Calculated properties

formula  space group  theory  result
Co4Sb9As3  R3  r2SCAN+rVV10  density 7.54 g/cm³; energy above competing phases 29 meV/atom; cohesive energy 3.56 eV/atom
AlCsSeS  Cc  DFT (r2SCAN)  volume 33.1 Å³ per atom